1. intermediate in the aqueous cleavage of the Si-F bond of SiH2(SiH3)-F (a cluster model of silicon after a halogen's etch) by water (helped by HF), 3 further explicit waters, etchant at 1 mol/L, associative path; at this point: adduct: ωB97M-V/SMD//B3LYP-D4 Si-F Wiberg bond order (bond to the leaving group) 0.48, intrinsic atomic orbital charge on the central Si 0.88 e, intrinsic atomic orbital charge on the leaving F -0.62 e, Si-O Wiberg bond order (new bond) 0.23
2. second transition state in the aqueous cleavage of the Si-F bond of Si(SiH3)3-F (a cluster model of silicon after a halogen's etch) by OH⁻, 3 further explicit waters, etchant at 1 mol/L, associative path; at this point: Si-F breaks: ωB97M-V/SMD//B3LYP-D4 Si-F Wiberg bond order (bond to the leaving group) 0.18, intrinsic atomic orbital charge on the central Si 0.62 e, intrinsic atomic orbital charge on the leaving F -0.70 e
3. second intermediate in the aqueous cleavage of the Si-F bond of Si(OSiH3)2(OH)-F (a cluster model of fluorinated SiO2) by water, 3 further explicit waters, in pure water, associative path; at this point: adduct: ωB97M-V/SMD//B3LYP-D4 Si-F Wiberg bond order (bond to the leaving group) 0.48, intrinsic atomic orbital charge on the central Si 1.91 e, intrinsic atomic orbital charge on the leaving F -0.65 e
4. second intermediate in the aqueous cleavage of the Si-F bond of Si(OSiH3)(OH)2-F (a cluster model of fluorinated SiO2) by acid hydrolysis with H3O⁺, 3 further explicit waters, etchant at 1 mol/L, associative path; at this point: adduct: ωB97M-V/SMD//B3LYP-D4 Si-F Wiberg bond order (bond to the leaving group) 0.49, intrinsic atomic orbital charge on the central Si 1.93 e, intrinsic atomic orbital charge on the leaving F -0.66 e
5. first transition state in the aqueous cleavage of the Si-F bond of Si(OH)3-F by water (helped by H3PO4), 3 further explicit waters, etchant at 1 mol/L, associative path; at this point: Si-O forms: ωB97M-V/SMD//B3LYP-D4 Si-F Wiberg bond order (bond to the leaving group) 0.57, intrinsic atomic orbital charge on the central Si 1.96 e, intrinsic atomic orbital charge on the leaving F -0.62 e, Si-O Wiberg bond order (forming bond) 0.21
6. intermediate in the aqueous cleavage of the Si-F bond of Si(SiH3)3-F (a cluster model of silicon after a halogen's etch) by OH⁻, no further explicit waters, etchant at 1 mol/L, associative path; at this point: adduct: ωB97M-V/SMD//B3LYP-D4 Si-F Wiberg bond order (bond to the leaving group) 0.38, intrinsic atomic orbital charge on the central Si 0.83 e, intrinsic atomic orbital charge on the leaving F -0.69 e, Si-O Wiberg bond order (new bond) 0.67
7. intermediate in the aqueous cleavage of the Si-F bond of Si(OH)3-F by acid hydrolysis with H3O⁺, 3 further explicit waters, etchant at 1 mol/L, associative path; at this point: adduct: ωB97M-V/SMD//B3LYP-D4 Si-F Wiberg bond order (bond to the leaving group) 0.54, intrinsic atomic orbital charge on the central Si 1.95 e, intrinsic atomic orbital charge on the leaving F -0.63 e
8. first intermediate in the aqueous cleavage of the Si-F bond of Si(OH)3-F by water (helped by F⁻), 3 further explicit waters, etchant at 1 mol/L, associative path; at this point: adduct: ωB97M-V/SMD//B3LYP-D4 Si-F Wiberg bond order (bond to the leaving group) 0.50, intrinsic atomic orbital charge on the central Si 1.92 e, intrinsic atomic orbital charge on the leaving F -0.65 e